1. trigonal Pb<sub>6</sub>S<sub>5</sub>Se (P-3m1), (10-10) surface plane, 7.3 Å film: DFT (PBEsol) calculated band gap 0.90 eV
2. tetragonal Zn<sub>2</sub>GeO<sub>4</sub> (I-42d), (110) surface plane, 12.6 Å film: DFT (PBE) electron affinity 5.42 eV
3. trigonal PbSn<sub>2</sub>Se<sub>3</sub> (P-3m1), (11-20) surface plane, 4.2 Å film: r2SCAN meta-GGA calculated band gap 1.48 eV
4. tetragonal WB: r2SCAN meta-GGA formation energy -0.37 eV per atom [measured: formation enthalpy = -17 kcal/mol (298 K)]